Calculated properties

bixbyite indium oxide, indium–oxygen divacancy (V_In–V_O), charge 0, spin 1/2, on the In site with 6 O at a mean 2.19 Å, about C1 symmetry, nucleus: In with 6 O at 2.11 to 2.22 Å, 4.66 Å from the atom with the most spin by hybrid DFT (HSE06) (remark: this charge is never the stable one) => quadrupole coupling eQVzz/h of ¹¹⁵In 187 MHz, field-gradient asymmetry η 0.78, net spin on the atom (in its Voronoi cell) 0.000 electrons
InGaZnO4 (IGZO) (P2/m, #10), zinc antisite on the gallium site next to a zinc antisite on the gallium site (Zn_Ga–Zn_Ga), Ga and Zn ordered in rows, charge -1, spin 1/2, about Cs symmetry, nucleus: In with 6 O at 2.16 to 2.21 Å, 3.28 Å from the atom with the most spin by r²SCAN on HSE06 geometries => quadrupole coupling eQVzz/h of ¹¹⁵In 142 MHz, net spin on the atom (in its Voronoi cell) -0.002 electrons